compound  space group  system  functional  remark  result
ordered Ge₂.₅Si₁.₅C(010) surface  Imm2, #44  thickness t = 7.3 Å  DFT (PBEsol)  -  work function Φ 4.7 eV
Ta-Pd compound Ta₂Pd  Fmmm, #69  Ta_{Pd}⁰ defect, supercell of 27 atoms, under tantalum-rich conditions  optB86b-vdW  doubtful: it includes the strain energy of another functional's geometry  E_form 1.0 eV
hafnium zirconium niobium nitride (Hf₂ZrNbN₄)  I-4m2, #119  -  PET-OMAD-S (machine-learned potential)  -  ΔHf -1.8 eV/atom
B₂CaO₆Sn  R-3, #148  V_{B}⁰ defect, periodic cell with 40 atoms  HSE06 hybrid DFT  doubtful  calculated width of the largest electronic gap close to EF 2.435 eV
Co-Ni-Cu-Al compound CoNiCuAl₂  P3m1, #156  Pt_{Cu} defect, sublattice concentration 1/6  SCAN+rVV10  -  electronic density of states near the Fermi level (within about 0.4 eV) 0.594 states/eV per atom
Ba6Pt2Au  P-31m  neutral Au-on-Pt antisite, 27-atom cell, from the pure elements  DFT (PBEsol)  doubtful  E_form 0.5 eV
Al4PAsSb2  R3m  neutral Al vacancy (next to 1 P and 3 Sb), 32-atom cell, from the pure elements  r2SCAN meta-GGA  doubtful  E_form 2.7 eV
Nb-In compound NbIn  I4/mmm, #139  Ga_{In} defect, sublattice concentration 1/12  HSE06 hybrid DFT  doubtful: the cells may differ in a second way, such as a distortion that only some of them made, so their differences needn't come from the stated change  ΔE_sub -0.3 eV
InHBr  C2/m  (010) surface, 13.1 Å film  TM  -  calculated Eg^dir 2.227 eV
tin tungsten selenide (SnWSe₄)  P2/m, #10  -  LDA+SOC  -  electronic density of states near the Fermi level (within about 0.4 eV) 0.476 states/eV per atom
barium lead chloride (BaPbCl₄)  P4/mmm, #123  V_{Pb}⁰ defect, supercell size: 24 atoms, reference: pure elements  r2SCAN meta-GGA  -  E_form 6.3 eV
ordered Cd₀.₇₅Zn₀.₂₅S  R3m, #160  Hg_{Zn} defect, sublattice concentration 1/4  DFT-LDA  doubtful: it includes the strain energy of another functional's geometry  ΔE_sub 1.0 eV
Hf-Mn-Fe compound Hf₃Mn₂Fe  P4/mmm, #123  (110) surface plane, thickness t = 8.8 Å  WC  -  magnetization M 0.6 Bohr magnetons per atom
Fe4Co8InGa3  Pm-3m  -  PET-OMat-S (machine-learned potential)  -  ΔHf -0.1 eV/atom
TiVGe  P4/nmm  (001) surface, 14.0 Å film  r²SCAN+D3(BJ)  -  electronic density of states near the Fermi level (within about 0.2 eV) 0.717 states/eV per atom; DOS spin polarization near EF 35.29 %; largest local magnetic moment (spin contribution) 0.853 μB
Y-Zn-Ga compound Y₃Zn₂Ga₄  C2/m, #12  Zr_{Y} defect (site 2 of 2), sublattice concentration 1/9  HSE06 hybrid DFT  -  ΔE_sub 0.5 eV